DFT results

- substitutional nitrogen (N_O) with additional hydrogen near the a-HfO2/a-In3GaZn2O8 heterointerface, 6.4 Å from interface 1 on the amorphous In3GaZn2O8 side: hybrid DFT (HSE06) (remark: one site in one model; the glass itself may hold the carrier; the passivant doesn't stay bonded at the defect; includes a wider rearrangement of the stack; its depth differs with its charge; this method missed its lab check) Fermi level above the amorphous In3GaZn2O8 VBM at which charge states +6 and +4 have equal formation energy 0.79 eV